Calculated properties

Task: estimate the B3LYP-D4/C-PCM result for the third transition state in the aqueous cleavage of the Si-N bond of Si(NHSiH3)3-NH2 (a cluster model of silicon nitride) by water (helped by acetic acid) (3 further explicit waters, etchant at 1 mol/L, associative path; at this point: Si-N breaks).
Answer: Si(central)–N(leaving) bond length 2.512 angstrom and imag. freq. (abs. value) 103 cm-1

Q: What does HSE06-D3(BJ)//r2SCAN+rVV10 with a CCSD(T) cluster correction give for the etch step (*O)SiF3 + COF2(g) → *OCOF + SiF4(g) (COF2 breaking the last Si-O back bond; once the site has reacted with 2 HF) on α-cristobalite SiO2(101) with a surface F concentration of 4.9 × 10¹⁴ atoms/cm² (1.63 nm² cell) (remark: not checked against measurements)?
A: The reactant adsorption energy (negative if bound) is -0.37 eV, the E(separated products) − E(separated reactants) is -0.04 eV and the relative energy of the adsorbed product state (separated reactants = 0) is -0.30 eV.

Task: estimate the HSE result for an As dopant on an O site in corundum (Al2O3) (charge 0, spin 1/2, about C2 symmetry, nucleus: O with 4 Al at 1.88 to 1.98 Å, 2.77 Å from the atom with the most spin, mean of 2 alike).
Answer: a_iso(¹⁷O) -52.3 MHz, ¹⁷O dipolar hyperfine coupling T (A∥ = a_iso + 2T) -9.18 MHz, quadrupolar coupling constant χ of oxygen-17 2.04 MHz, quadrupole asymmetry parameter 0.53, local spin population from Voronoi analysis 0.069 electrons and s-orbital spin population in the atom's PAW sphere 0.006 electrons

Task: estimate the ωB97M-V/SMD//B3LYP-D4 result for Ge-Ge scission by HF2⁻(aq) (Ge model cluster: Ge(OH)3-GeH3) (3 further explicit waters, etchant at 1 mol/L, associative path) (remark: this method missed its lab check; ωB97M-V's barriers for Ge and SiGe are far above those from measured etch rates).
Answer: Gibbs free energy barrier at 25 °C (largest rise from the reactants or any preceding minimum) 135.5 kJ mol⁻¹, log10 of the reaction rate per bond in 1/s from the Eyring equation at 25 °C with 1 M etchant -10.9 and log10 of the dilute-limit bimolecular TST rate constant per bond in M⁻¹ s⁻¹ at 25 °C -10.9

Q: What does HSE give for V_O with NH added, near the amorphous SiO2/amorphous InGaZnO4 interface (6.4 Å into the amorphous InGaZnO4 from interface 1) (remark: one site in one model; the glass itself may hold the carrier; the passivant doesn't stay bonded at the defect; includes a wider rearrangement of the stack; an unsure charge correction; this method missed its lab check)?
A: The Fermi level above the amorphous InGaZnO4 VBM at which charge states +3 and 0 have equal formation energy is 1.85 eV.

Task: estimate the ωB97M-V//ωB97X-D3(BJ) result for the gas-phase dissociation C6H5Cl⁻ (much stretched) → Ph + Cl⁻ (parent molecule: chlorobenzene) (remark: not checked against measurements; the ion is at best metastable).
Answer: dissociation energy (T = 0 K) 0.27 eV

Task: estimate the ωB97M-V/SMD//B3LYP-D4 result for the aqueous cleavage of the Si-N bond of Si(NH2)(OH)2-N(SiH3)2 (a cluster model of silicon nitride) by OH⁻ (3 further explicit waters, etchant at 1 mol/L, associative path) (remark: this method missed its lab check).
Answer: ΔG_TS4 relative to the sum of the isolated reactants (Si-N scission, T = 25 °C) 45.0 kJ mol⁻¹ and ΔG(separated reactants → product complex) at 25 °C -23.6 kJ mol⁻¹

Task: estimate the PBE0-D3(BJ) result for gaseous LaCp2(NH2).
Answer: molecular dipole moment 0.10 D, HOMO level -6.34 eV, computed E_LUMO − E_HOMO 5.12 eV, ZPE correction to the electronic energy 498.8 kJ mol⁻¹, standard absolute molar entropy, 298 K 488 J/(mol K) and calculated harmonic wavenumber of the strongest IR absorption band 783 cm-1